- AuHf6Pt [Pm-3]: r2SCAN Im ε_inter at ħω = 3 eV 9.9, Im ε_inter at ħω = 5 eV 7.1
- NaAu3Ge [Pa-3]: r2SCAN color coordinate L* 82, a* 0.00, color parameter b* 0.00, chroma in the CIE L*a*b* colour space 0.00
- C3H6S4 [P21/c]: r²SCAN+rVV10 band-gap shift per unit pressure -116 meV/GPa, theoretical hydrostatic deformation potential of the gap (dE_g/dlnV) 1.66 eV, theoretical volume deformation potential of the minimum direct band gap 1.55 eV, B 14.3 GPa
- C6H13N15O5 [P-1]: r²SCAN+rVV10 energy spacing of the two uppermost valence bands 0.02 eV